Simulation summary

ScTi2Fe3 in P4/mmm, substitutional W impurity at the Ti site (W_Ti), on 1 of 8 sublattice sites | hybrid DFT (HSE06) | density of electronic states g(E) within roughly 0.4 eV on either side of the Fermi level: 0.180 states/eV per atom
In3Ga3As2Sb4 in Pmm2, substitutional Zn impurity at the Ga site (Zn_Ga) (site 1 of 3), on 1 of 6 sublattice sites | TPSS | computed highest occupied to lowest unoccupied eigenvalue gap: 0.000 eV
Ca2Mg3Ag in P63/mmc | DFT (PBEsol) (remark: without LO-TO splitting) | highest phonon wavenumber at q = 0 (without LO–TO splitting): 300 cm^-1
Sr2Sn3O8 (110) surface in C2/m, thickness t = 5.6 Å | DFT (r2SCAN) | E_vac − E_VBM: 5.53 eV
Pd25Ge9 in P-3, substitutional Sb impurity at the Ge site (Sb_Ge) (8-fold site), on 1 of 9 sublattice sites | DFT (LDA) | density of electronic states g(E) within roughly 0.4 eV on either side of the Fermi level: 0.426 states/eV per atom
InSb in P42/mnm, (001) surface, 11.6 Å film | DFT (PBEsol) | electron affinity χ: 4.32 eV [observed: InSb (F-43m): electron affinity = 4.72 eV]
B2 IrAl, substitutional Pd impurity at the Ir site (Pd_Ir), on 1 of 16 sublattice sites | DFT (PBEsol) | density of electronic states g(E) within roughly 0.4 eV on either side of the Fermi level: 0.351 states/eV per atom
YScCu2Ga2 in P-3m1, substitutional Zr impurity at the Sc site (Zr_Sc), on 1 of 6 sublattice sites | DFT (PBEsol) | energy of substitution: 0.22 eV
CoNiCu3 in R3m | hybrid DFT (HSE06) (remark: doubtful: it includes the strain energy of another functional's geometry) | heat of formation: 0.02 eV atom⁻¹
Y3Al (111) surface in Pm-3m, thickness t = 10.9 Å | DFT (r2SCAN) | density of electronic states g(E) within roughly 0.2 eV on either side of the Fermi level: 1.283 states/eV per atom
In8As7Sb in R3 | DFT (r2SCAN) | unit cell dimension a: 10.68 Å | c-axis length: 13.03 Å
MgCd5Te6 in R3, neutral Te monovacancy (V_Te) (site 1 of 4), pure-element reservoirs, 24-atom supercell | hybrid DFT (HSE06) (remark: doubtful: it includes the strain energy of another functional's geometry) | ΔEf: 3.06 eV
WCr3 in Fm-3m | PBEsol+DMFT | highest long-lived on-site d-electron moment in the paramagnetic (PM) phase: 0.137 Bohr magnetons | max. instantaneous d moment: 2.015 Bohr magnetons
Li3Ba2NbN4 in C2/c | LAK (remark: doubtful: it includes the strain energy of another functional's geometry) | heat of formation: -1.00 eV atom⁻¹
ICl in Cmcm, Br substituting for I, 1 in 16 | r2SCAN+rVV10 | computed maximum gap around the Fermi energy: 1.639 eV | computed highest occupied to lowest unoccupied eigenvalue gap: 1.639 eV
PbTe2 in I4/mcm | DFT (r2SCAN) | unit cell dimension a: 7.051 Å | c-axis length: 8.160 Å | density: 7.570 g cm⁻³ | ⟨dNN⟩: 2.990 Å | shortest interatomic contact: 2.783 Å